{"formula": "C₃H₉AsN₆O₄(011) surface", "sg": "P1̄", "case": "H-terminated, with H₂O₂ beneath, from the bulk band edges", "xc": "r²SCAN+rVV10", "ionisation energy [eV]": 6.34}
{"formula": "W₁₋ₓFeₓ (x = 0.5)", "sg": "Im3̄m", "case": "substitutionally disordered alloy", "xc": "r2SCAN meta-GGA", "E_mix [meV atom⁻¹]": 190.7, "enthalpic interaction parameter [eV per shared site]": 0.763, "net spin magnetic moment per atom [μ_B/atom]": 1.14, "crystallographic density Dx [g/cm³]": 14.32, "relative excess volume V^E/V_Vegard [%]": 1.2}
{"formula": "NdRhIn5", "sg": "P4/mmm", "case": "neutral Nd vacancy, Nd-rich", "xc": "r2SCAN meta-GGA", "formation energy of the unrelaxed defect [eV]": 3.05, "change in net magnetisation with 4f moments omitted [μ_B]": 0.0}
{"formula": "LaCuOSe", "sg": "P4/nmm", "case": "F on O's site", "xc": "HSE06 hybrid DFT", "remark": "further charges may be stable", "transition level ε(+1/0) measured from the VBM [eV]": 2.69, "transition level ε(+1/0) measured down from the CBM [eV]": 0.02}
{"formula": "orthorhombic LaInO3", "sg": "Pnma", "case": "Mg on La's site", "xc": "r²SCAN with HSE06 band edges", "transition level ε(0/-1) measured from the VBM [eV]": 0.77, "transition level ε(0/-1) measured down from the CBM [eV]": 3.54}
{"formula": "β-gallium(III) oxide", "case": "Feᵢ migration, triply positive, unpaired electrons: 5", "xc": "HSE06 hybrid DFT", "migration energy along [0 1 0] [eV]": 0.66}
{"formula": "Ga3AlP4", "sg": "P-43m", "case": "Al and Ga on each other's sites, charge: 0", "xc": "r2SCAN meta-GGA", "formation energy of a close antisite pair [eV]": -0.01}
{"formula": "ordered Mg₀.₅Hg₀.₅Se", "sg": "P3m1", "case": "selenium-on-mercury antisite defect", "xc": "r²SCAN+rVV10 with HSE06 band edges", "remark": "further charges may be stable", "transition level ε(+2/+1) measured from the VBM [eV]": 0.29, "transition level ε(+2/+1) measured down from the CBM [eV]": 0.85, "transition level ε(+1/0) measured from the VBM [eV]": 0.48, "transition level ε(+1/0) measured down from the CBM [eV]": 0.67}
{"formula": "InMg₂AgS₄", "sg": "I4̄2m", "case": "silver-on-magnesium antisite defect", "xc": "HSE06 hybrid DFT", "transition level ε(+1/0) measured from the VBM [eV]": 0.00, "transition level ε(+1/0) measured down from the CBM [eV]": 2.81, "transition level ε(0/-1) measured from the VBM [eV]": 0.83, "transition level ε(0/-1) measured down from the CBM [eV]": 1.99}
{"formula": "Co₃B (tricobalt boride)", "sg": "Pnma", "case": "B–Co antisite pair, charge: 0", "xc": "r2SCAN meta-GGA", "remark": "ends as another defect, in which an exchanged atom lies far from the site that it was given", "formation energy of a close antisite pair [eV]": 2.30}
{"formula": "V₃Ga₂MgO₈(110) surface", "sg": "C2/m", "case": "V-terminated, with Ga beneath, from the bulk band edges", "xc": "r2SCAN meta-GGA", "electron affinity [eV]": 3.85}
{"formula": "MoFe2P12", "sg": "Pbcn", "case": "Mo vacancy, in the growth that favours it most", "xc": "r²SCAN with HSE06 band edges", "remark": "further charges may be stable", "defect formation energy of the -1 charge state for EF at the valence band edge [eV]": 4.10, "defect formation energy of the -2 charge state for EF at the valence band edge [eV]": 4.90, "defect formation energy of the -3 charge state for EF at the valence band edge [eV]": 6.02}